First-principles data

Crystal & Case & Method & Remark & Result \\
\hline
a-InGaZnO4 (cooling rate 3 K/ps) & O vacancy (charge +1; the missing O was bonded to 1 Ga and 2 Zn; nearest metals Ga at 1.5 Å, Zn at 2.0 Å, Zn at 2.0 Å, Ga at 2.9 Å and Ga at 3.0 Å) & LAK on r2SCAN geometries & not checked against measurements; a learned potential made the glass; this form is never the stable one in HSE06 & In, Ga and H hyperfine-induced ESR width (SD of the full spectrum about its centre) 83.0 mT; square root of the second central moment of the full EPR spectrum due to In, Ga and H hyperfine interactions without the nucleus contributing most 18.0 mT; unpaired-spin participation ratio relative to the cell size (about 170 atoms) 0.044 \\
amorphous oxide of In and Zn in the atomic ratio 1:5 & interstitial H (charge 0; as H on metal; nearest metals Zn at 1.7 Å, Zn at 1.8 Å, Zn at 2.1 Å, Zn at 3.0 Å and Zn at 3.1 Å) & HSE06 on r2SCAN geometries & not checked against measurements; a learned potential made the glass; the structure isn't a minimum in HSE06; this form is never the stable one in HSE06 & In, Ga and H hyperfine-induced ESR width (SD of the full spectrum about its centre) 10.9 mT; square root of the second central moment of the full EPR spectrum due to In, Ga and H hyperfine interactions without the nucleus contributing most 2.3 mT; unpaired-spin participation ratio relative to the cell size (about 150 atoms) 0.060 \\
amorphous Ga2O3 & interstitial H (charge 0; as H on metal; nearest metals Ga at 1.8 Å, Ga at 2.2 Å, Ga at 2.6 Å, Ga at 2.8 Å and Ga at 3.4 Å) & LAK on r2SCAN geometries & not checked against measurements; a learned potential made the glass; this form is never the stable one in HSE06 & In, Ga and H hyperfine-induced ESR width (SD of the full spectrum about its centre) 19.5 mT; square root of the second central moment of the full EPR spectrum due to In, Ga and H hyperfine interactions without the nucleus contributing most 9.6 mT; unpaired-spin participation ratio relative to the cell size (about 180 atoms) 0.019 \\
amorphous In-Ga-Zn oxide (In:Ga:Zn = 10:1:1) & O vacancy (charge +1; the missing O was bonded to 3 In and 1 Ga; nearest metals Ga at 1.9 Å, In at 2.3 Å, In at 2.5 Å, In at 2.8 Å and In at 3.5 Å) & HSE06 on r2SCAN geometries & not checked against measurements; a learned potential made the glass; this form is never the stable one in HSE06 & In, Ga and H hyperfine-induced ESR width (SD of the full spectrum about its centre) 60.0 mT; square root of the second central moment of the full EPR spectrum due to In, Ga and H hyperfine interactions without the nucleus contributing most 29.4 mT; unpaired-spin participation ratio relative to the cell size (about 180 atoms) 0.046 \\
amorphous oxide of In and Ga in the atomic ratio 1:5 & O vacancy (charge +1; the missing O was bonded to 1 In and 2 Ga; nearest metals Ga at 1.8 Å, In at 2.0 Å, Ga at 2.5 Å, Ga at 3.4 Å and Ga at 3.5 Å) & LAK on r2SCAN geometries & not checked against measurements; a learned potential made the glass & In, Ga and H hyperfine-induced ESR width (SD of the full spectrum about its centre) 387.5 mT; square root of the second central moment of the full EPR spectrum due to In, Ga and H hyperfine interactions without the nucleus contributing most 22.8 mT; unpaired-spin participation ratio relative to the cell size (about 180 atoms) 0.040 \\
amorphous mixed oxide of indium, gallium and zinc in the atomic proportions 1:3:6 & O vacancy holding one H (charge 0; as H on metal; the missing O was bonded to 2 In, 1 Ga and 1 Zn; nearest metals In at 1.9 Å, Zn at 2.0 Å, Ga at 2.6 Å, In at 2.6 Å and Zn at 3.0 Å) & HSE06 on r2SCAN geometries & not checked against measurements; a learned potential made the glass; this form is never the stable one in HSE06 & In, Ga and H hyperfine-induced ESR width (SD of the full spectrum about its centre) 109.0 mT; square root of the second central moment of the full EPR spectrum due to In, Ga and H hyperfine interactions without the nucleus contributing most 17.2 mT; unpaired-spin participation ratio relative to the cell size (about 150 atoms) 0.032 \\
amorphous In-Ga-Zn oxide (In:Ga:Zn = 1:3:2) & O vacancy (charge +1; the missing O was bonded to 2 In, 1 Ga and 1 Zn; nearest metals In at 2.0 Å, In at 2.0 Å, Ga at 2.2 Å, Zn at 2.5 Å and Zn at 3.6 Å) & HSE06 on r2SCAN geometries & not checked against measurements; a learned potential made the glass; this form is never the stable one in HSE06 & In, Ga and H hyperfine-induced ESR width (SD of the full spectrum about its centre) 427.0 mT; square root of the second central moment of the full EPR spectrum due to In, Ga and H hyperfine interactions without the nucleus contributing most 109.4 mT; unpaired-spin participation ratio relative to the cell size (about 170 atoms) 0.040 \\
amorphous mixed oxide of indium, gallium and zinc in the atomic proportions 5:1:3 & O vacancy (charge +1; the missing O was bonded to 2 In and 2 Zn; nearest metals Zn at 2.0 Å, Zn at 2.0 Å, In at 2.5 Å, In at 2.7 Å and Zn at 2.8 Å) & HSE06 on r2SCAN geometries & not checked against measurements; a learned potential made the glass; it may ionize in a larger cell; this form is never the stable one in HSE06 & In, Ga and H hyperfine-induced ESR width (SD of the full spectrum about its centre) 22.6 mT; square root of the second central moment of the full EPR spectrum due to In, Ga and H hyperfine interactions without the nucleus contributing most 19.1 mT; unpaired-spin participation ratio relative to the cell size (about 170 atoms) 0.059 \\
amorphous mixed oxide of indium, gallium and zinc in the atomic proportions 1:1:4 & interstitial H (charge 0; as H on metal; nearest metals Zn at 1.8 Å, Zn at 1.8 Å, Ga at 3.1 Å, In at 3.1 Å and Zn at 3.2 Å) & HSE06 on r2SCAN geometries & not checked against measurements; a learned potential made the glass; the structure isn't a minimum in HSE06; this form is never the stable one in HSE06 & In, Ga and H hyperfine-induced ESR width (SD of the full spectrum about its centre) 15.2 mT; square root of the second central moment of the full EPR spectrum due to In, Ga and H hyperfine interactions without the nucleus contributing most 5.8 mT; unpaired-spin participation ratio relative to the cell size (about 160 atoms) 0.039 \\
amorphous Ga-Zn oxide (Ga:Zn = 1:2) & O vacancy (charge +1; the missing O was bonded to 4 Zn; nearest metals Zn at 1.8 Å, Zn at 2.4 Å, Zn at 2.5 Å, Zn at 2.5 Å and Ga at 3.2 Å) & HSE06 on r2SCAN geometries & not checked against measurements; a learned potential made the glass; this form is never the stable one in HSE06 & In, Ga and H hyperfine-induced ESR width (SD of the full spectrum about its centre) 2.1 mT; square root of the second central moment of the full EPR spectrum due to In, Ga and H hyperfine interactions without the nucleus contributing most 1.7 mT; unpaired-spin participation ratio relative to the cell size (about 160 atoms) 0.043 \\
amorphous oxide of Ga and Zn in the atomic ratio 1:5 & O vacancy (charge +1; the missing O was bonded to 4 Zn; nearest metals Zn at 1.5 Å, Zn at 2.0 Å, Zn at 2.0 Å, Zn at 2.9 Å and Zn at 3.5 Å) & HSE06 on r2SCAN geometries & not checked against measurements; a learned potential made the glass; this form is never the stable one in HSE06 & In, Ga and H hyperfine-induced ESR width (SD of the full spectrum about its centre) 0.4 mT; square root of the second central moment of the full EPR spectrum due to In, Ga and H hyperfine interactions without the nucleus contributing most 0.2 mT; unpaired-spin participation ratio relative to the cell size (about 150 atoms) 0.069 \\
amorphous oxide of Ga and Zn in the atomic ratio 1:1 & O vacancy (charge +1; the missing O was bonded to 1 Ga and 2 Zn; nearest metals Ga at 1.5 Å, Zn at 2.1 Å, Zn at 2.2 Å, Ga at 2.9 Å and Ga at 3.2 Å) & HSE06 on r2SCAN geometries & not checked against measurements; a learned potential made the glass; this form is never the stable one in HSE06 & In, Ga and H hyperfine-induced ESR width (SD of the full spectrum about its centre) 45.2 mT; square root of the second central moment of the full EPR spectrum due to In, Ga and H hyperfine interactions without the nucleus contributing most 0.9 mT; unpaired-spin participation ratio relative to the cell size (about 160 atoms) 0.040 \\